First-principles data

Q: What does DFT-LDA give for Nb2C (Pnma) (+0.75% biaxial strain in the (001) plane)?
A: The density of states within about 0.4 eV of the Fermi energy is 0.472 states/eV per atom.

Task: estimate the r2SCAN+rVV10 result for Co2Ni3CuAl6 (Cm) (-4.5% uniaxial strain along [001]).
Answer: density of states within about 0.4 eV of the Fermi energy 0.467 states/eV per atom

Task: estimate the AM05 result for Ti6Ni16Ge7 (Fm-3m) (+3.6% biaxial strain in the (110) plane).
Answer: density of states within about 0.4 eV of the Fermi energy 0.751 states/eV per atom

Task: estimate the WC result for Sb (Cmmm).
Answer: density of states within about 0.4 eV of the Fermi energy 0.540 states/eV per atom

Task: estimate the GGA-PBE result for ReMoS₂Te₂ (P3m1).
Answer: density of states within about 0.4 eV of the Fermi energy 0.447 states/eV per atom

Q: What does GGA-PBEsol give for CdGeS₂ (I4/mcm)?
A: The density of states within about 0.4 eV of the Fermi energy is 0.261 states/eV per atom.

Task: estimate the revPBE result for ScMg₄Ca (P-6m2).
Answer: density of states within about 0.4 eV of the Fermi energy 0.928 states/eV per atom

Q: What does WC give for FeCl₂ (C2/m) (+1.5% uniaxial strain along [010]) (remark: not the ground state; doubtful)?
A: The density of states within about 0.4 eV of the Fermi energy is 0.921 states/eV per atom.

Task: estimate the GGA-PBEsol result for Pd3Ni4 (R-3m) (spins ferromagnetic).
Answer: density of states within about 0.4 eV of the Fermi energy 1.480 states/eV per atom, spin polarization near the Fermi level -57.57 % and largest atomic spin magnetic moment 0.769 Bohr magnetons

Q: What does GGA-PBE give for Nb₃HfO₈ (Immm) (-1% biaxial strain in the (001) plane)?
A: The density of states within about 0.4 eV of the Fermi energy is 0.525 states/eV per atom, the strain energy Es is 3.904 meV atom⁻¹ and the mean in-plane stress σ∥ (positive = tensile) is -5.252 GPa.

Q: What does vdW-DF-cx give for Hf₃CN₂ (Cmcm)?
A: The density of states within about 0.4 eV of the Fermi energy is 0.241 states/eV per atom.

Task: estimate the GGA-PBE result for SrPbMn4O6 (Cmmm).
Answer: density of states within about 0.4 eV of the Fermi energy 0.359 states/eV per atom, spin polarization near the Fermi level -9.41 % and largest atomic spin magnetic moment 3.601 Bohr magnetons